* Br atom loss from gaseous SiH2Br to form SiH2: CCSD(T)//ωB97X-D3(BJ) (remark: not checked against measurements) bond dissociation energy at 0 K 2.93 eV
* Re + OH dissociation channel of the isolated Re(OH) molecule: ωB97M-V//ωB97X-D3(BJ) (remark: not checked against measurements; includes a large, rough spin-orbit shift) bond dissociation energy at 0 K 3.54 eV
* gas-phase dissociation SiMe2(SH) → SiMe(SH) + CH3: PBE0-D3(BJ)//ωB97X-D3(BJ) (remark: not checked against measurements) bond dissociation energy at 0 K 2.34 eV
* gas-phase dissociation AlH(iPr) → Al(iPr) + H: B2GP-PLYP-D3(BJ)//ωB97X-D3(BJ) (remark: not checked against measurements) bond dissociation energy at 0 K 1.97 eV
* loss of AsH3 from ZrCl4(AsH3) to give ZrCl4 in the gas phase: ωB97M-V//ωB97X-D3(BJ) (remark: not checked against measurements) bond dissociation energy at 0 K 0.28 eV
* loss of OH from V(OH)4 to give V(OH)3 in the gas phase: CCSD(T)//ωB97X-D3(BJ) (remark: not checked against measurements; some of this molecule's thresholds have a large triples correction) bond dissociation energy at 0 K 4.04 eV
* gas-phase dissociation Si(NEtMe)(OMe)3 → Si(OMe)3 + NEtMe: PBE0-D3(BJ)//ωB97X-D3(BJ) (remark: not checked against measurements) bond dissociation energy at 0 K 4.13 eV
* F atom loss from gaseous IrFCl to form IrCl: r2SCAN-D4//ωB97X-D3(BJ) (remark: not checked against measurements) bond dissociation energy at 0 K 4.88 eV
* gas-phase dissociation Rh(PMe3) → Rh + PMe3: CCSD(T)//ωB97X-D3(BJ) (remark: not checked against measurements; a ground state's spin is unsure; an atom's spin-orbit lowering may be too small) bond dissociation energy at 0 K 2.26 eV
* H atom loss from gaseous FeH2 to form FeH: ωB97M-V//ωB97X-D3(BJ) (remark: not checked against measurements) bond dissociation energy at 0 K 2.73 eV
* gas-phase dissociation BH2(tBu) → BH2 + tBu: r2SCAN-D4//ωB97X-D3(BJ) (remark: not checked against measurements) bond dissociation energy at 0 K 3.69 eV
* gas-phase dissociation InMeCl → InMe + Cl: ωB97M-V//ωB97X-D3(BJ) (remark: not checked against measurements) bond dissociation energy at 0 K 2.77 eV